| Compound | Symmetry | Functional | Result |
|---|---|---|---|
| Bi2CF2 | P-3m1 | rVV10 | compression modulus 81 GPa |
| CrB-type manganese monoboride | - | DFT-r2SCAN | density of states within about 0.2 eV of the Fermi energy 0.324 states/eV per atom; average v_F 3.365 10⁵ m/s; degree of spin polarisation around E_F 10.93 %; largest single-site spin moment (m_max) 2.288 μ_B |
| Sr2Zn3Ga4Pb | No. 115 | WC | density of states within about 0.2 eV of the Fermi energy 0.336 states/eV per atom |
| Sc5Hf3C8 | No. 166 | SevenNet-l3i5 (machine-learned potential) | lowest ω_opt(Γ) (< 0 if imaginary) 128.1 cm⁻¹ |